Crystal; Symmetry; Functional; Formation energy [eV/atom]
Zr5Ru6Zn; Immm; r2SCAN meta-GGA; -0.6